Computed values

Task: estimate the r2SCAN+rVV10 result for a-B<sub>0.55</sub>N<sub>0.45</sub> (ρ = 2.973 g/cm³) (remark: a learned potential made the glass).
Answer: average CN 3.73, mean nearest-neighbour bond distance 1.556 Å, formation energy -0.812 eV atom⁻¹ and p 6.9 GPa